DFT results

- Ca4Zn3Sn (R-3m): HISS density of states within about 0.2 eV of the Fermi level 0.531 states/eV per atom
- Cu₅Ag₄, (001)-oriented film, about 12 Å thick ({531} on the underlying cubic axes), with Pt for the outermost Ag: HSE03 density of states within about 0.2 eV of the Fermi level 0.255 states/eV per atom
- AlRu₄Ti₅(110) slab (P4/mmm), 4.3 Å film: DFT (r2SCAN) density of states within about 0.2 eV of the Fermi level 0.726 states/eV per atom
- AuSn (Pnma), (100) surface, 13.0 Å film: r2SCAN+rVV10 (remark: doubtful) density of states within about 0.2 eV of the Fermi level 0.342 states/eV per atom
- Nb8Au (I4/mmm), (100) surface, 19.3 Å film: optB88-vdW density of states within about 0.2 eV of the Fermi level 1.070 states/eV per atom
- DyRbO₂ (R-3m): MS-B86bl density of states within about 0.2 eV of the Fermi level 1.068 states/eV per atom, mean Fermi velocity 0.568 10⁵ m/s, spin polarisation near the Fermi level -100 %, largest spin moment on one atom 4.758 μB
- PtRhW (I4mm): MS-PBEl density of states within about 0.2 eV of the Fermi level 0.706 states/eV per atom, mean Fermi velocity 5.284 10⁵ m/s
- Pd₂Pt₂Ca₂P₃(100) slab (I-4m2), 8.2 Å film: DFT-PBEsol density of states within about 0.2 eV of the Fermi level 0.495 states/eV per atom
- AlGa₂Sr₂(010) slab (C2/m), 6.9 Å film: DFT (r2SCAN) density of states within about 0.2 eV of the Fermi level 0.511 states/eV per atom
- CaVGe3 (P63/mmc), (10-10) surface, 21.3 Å film: DFT (LDA) density of states within about 0.2 eV of the Fermi level 0.369 states/eV per atom
- Mg2GaGe (P21/m): hybrid DFT (HSE06) density of states within about 0.2 eV of the Fermi level 0.177 states/eV per atom
- Al₂Cu₃Ag(11-20) slab (P3m1), 4.1 Å film: hybrid DFT (HSE06) density of states within about 0.2 eV of the Fermi level 0.415 states/eV per atom